Compound, Symmetry, System, Method, Remark, Result
reaction Ti(CH3CH(CH3)O)4* → Ti(CH3CH(CH3)O)3(CH3C(CH3)O)* + H* on Si-terminated C54-TiSi2(111) precovered with 7.7 Cl per nm², -, in-plane cell area 1.82 nm², optB88-vdW//rev-vdW-DF2, "the same calculation in rev-vdW-DF2 missed its lab check on clean surfaces' barriers; the surface itself rearranges; the layer rearranges into a higher form than its reference, and a lower one may exist; may include a further rebuilding of the surface; it binds differently on the clean surface", "energy of the transition state less that on the clean surface, both relative to the gas 1.25 eV"
Ge_2Si≡Ge• centre near the interface of SiO2 on relaxed Si0.25Ge0.75(001), -, "0.5 Å into the Si0.25Ge0.75 from interface 2, total charge 0, reaction: Ge• + HCl → Ge-Cl + H", HISS, "one path at one site in one model; the released atom ends up bonded, not free; an end point may not be fully relaxed; not checked against measurements", energy of the final state relative to the neutral dangling bond alone and HCl in the gas -0.11 eV
gas-phase abstraction Al(N(CH3)2)3 + H → Al(CH3NCH2)(N(CH3)2)2 + H2, -, -, ωB97M-V//ωB97X-D3(BJ), -, Eckart tunneling factor at the highest transition state (100 °C) 2.1; Eckart tunneling factor at the highest transition state (200 °C) 1.6; Eckart tunneling factor at the highest transition state (300 °C) 1.4; Eckart tunneling factor at the highest transition state (400 °C) 1.3
ordered Hf0.5Zr0.5O2, Pc, "Ta-C pair (TaHf–CO), polar orthorhombic phase, alternating Hf/Zr (001) layers, charge state -1, O site coordinated by 2 Hf (2.12–2.24 Å) and 2 Zr (2.15–2.26 Å)", r²SCAN, such values missed their lab check, initial-state O 1s binding-energy shift from the perfect crystal (one atom 2.2 Å from the defect's centre) -0.10 eV; initial-state O 1s binding-energy shift from the perfect crystal (mean over 2 atoms 2.3 Å from the defect's centre) -0.02 eV; initial-state O 1s binding-energy shift from the perfect crystal (one atom 2.5 Å from the defect's centre) 0.11 eV; initial-state O 1s binding-energy shift from the perfect crystal (one atom 2.7 Å from the defect's centre) 0.02 eV; initial-state O 1s binding-energy shift from the perfect crystal (one atom 3.0 Å from the defect's centre) -0.26 eV; initial-state O 1s binding-energy shift from the perfect crystal (one atom 3.2 Å from the defect's centre) -0.27 eV
"(Nd, Al) co-substituted perovskite CaTiO3 (4 Nd on Ca sites and 4 Al on Ti sites per 8 formula units)", -, "one quasi-random atomic arrangement, lattice vectors frozen at their stress-free values, symmetry P1, pseudo-cubic axes a, b, c from shortest to longest, one domain at 0 K", r2SCAN+rVV10 with PBEsol's Born charges and ε∞, "this method missed its lab check; the perovskite cell's tilts and polarity may come from its cation order; the cell is polar, so this may be a frozen ferroelectric's response; r2SCAN+rVV10 overestimates undoped CaTiO3's permittivity", "permittivity between fields of ±1 MV/cm (along a) 40.4; polarization induced by 1 MV/cm (along a, in the stiffer sense) 3.47 μC/cm²; energy density stored at 1 MV/cm (along a, in the stiffer sense) 1.71 J/cm³; polarization induced by 1 MV/cm (along a, in the softer sense) 3.50 μC/cm²; energy density stored at 1 MV/cm (along a, in the softer sense) 1.73 J/cm³"
ZnO, -, "S-Cu pair (SO–CuZn), charge +2, spin 1/2, about C1 symmetry, nucleus: Cu with 2 O at 1.82 Å, 1 S at 2.18 Å and 2 Zn at 2.59 to 2.72 Å, part of the defect and with the most spin", HSE, "transition-metal guests' couplings missed their lab check; the orbital term is left out, and may be large", axial ⁶³Cu hyperfine coupling b (A∥ = a + 2b) -211 MHz
reaction SiH3N(CH3)2* → N(CH3)2* + SiH3* on Si-terminated CoSi2(111) precovered with 3.4 acac per nm², -, "1.49 nm² cell, acac: acetylacetonate", harmonic transition-state theory on r2SCAN+rVV10//rev-vdW-DF2, "the same calculation in rev-vdW-DF2 missed its lab check on clean surfaces' barriers; the layer has a lower arrangement that the search missed; the surface itself rearranges; counts from the reactant's rearranged layer; the top may be too high, as its layer is in a higher form than the reactant's; may be too fast, as any rise to the separated fragments isn't counted", "log10 of the reaction probability per collision from the gas (300 °C, if the layer doesn't block it) -18.8"
AlAs, -, "F interstitial (F(i)), q = -1, n_def = 1 × 10²⁰ cm⁻³, no scattering by free carriers", HSE06 (partly with r2SCAN force constants) + T-matrix and Boltzmann transport, the same calculation in r2SCAN missed its lab check on dopants that give free carriers; the defect's scattering is probably a little low, "lattice thermal conductivity at 300 K (with only the defect's force-constant change, as if it had no mass) 47.1 W/(m K)"
bare rutile SnO2(110), -, "ordered monolayer of the carboxylic acid C3H6O2 (R-COOH → RCOO* + H*, R = ethyl, H* on a surface anion), 4.66 molecules per nm², 2 per cell", optB88-vdW on rev-vdW-DF2 geometries, "this kind of calculation missed its lab check; sensitive to the slab's thickness; such changes were mostly too negative; not every molecule is bonded to the surface; protons moved, so the layer isn't quite the equation's product", "change in work function on coating (the step in the vacuum level, with no band bending) -2.43 eV"
amorphous InGaZnO4 generated with a cooling rate of 270 K/ps, -, "H atom (neighbours In at 1.88 Å (which has 5 O), Ga at 2.08 Å (3 O), In at 2.32 Å (3 O); nearest O at 2.72 and 2.74 Å) at an O vacancy holding one H (charge 0; as H on metal; the missing O was bonded to 2 In and 1 Ga; nearest metals In at 2.0 Å, In at 2.1 Å, Ga at 2.2 Å, Ga at 3.4 Å and In at 3.5 Å)", HSE06 on r2SCAN geometries, a learned potential made the glass; the structure isn't a minimum in HSE06; this form is never the stable one in HSE06, net s spin on the atom (in its PAW sphere) 0.045 electrons
"sphalerite-type ZnS(110) with one H2S for each top-layer Zn, one third of them dissociated into SH and H", -, "Cl atom (bonded to Zn of the surface; accepting 2 H bonds from S) of reacted HCl (split into Cl (on Zn) and H (on S)), surface coverage 0.82 nm⁻²", r2SCAN ΔSCF on r2SCAN+rVV10 geometries, "not checked against measurements; the surface is metastable, as it has a lower form; other products may be lower", core-level Cl 2p3/2 binding-energy shift (relative to Cl bonded to H in gaseous HCl) -4.54 eV; initial-state part of the Cl 2p3/2 shift (relative to Cl bonded to H in gaseous HCl) -1.49 eV; final-state (screening) part of the Cl 2p3/2 shift (relative to Cl bonded to H in gaseous HCl) -3.05 eV
a-In-Zn-O (cation ratio In:Zn = 1:3), -, "Zn atom (bonded to 4 O; 3.97 Å from the defect) at interstitial H (charge -1; as a hydroxyl; nearest metals Zn at 2.4 Å, Zn at 2.4 Å, Zn at 2.7 Å, Zn at 2.8 Å and Zn at 2.9 Å)", LAK on r2SCAN geometries, "such values missed their lab check; a learned potential made the glass; it may ionize in a larger cell; metals trap two of the electrons, and in HSE06 such forms are almost never as stable as charge +1; includes a lasting rearrangement of the glass", quadrupole coupling C_Q of ⁶⁷Zn 19.6 MHz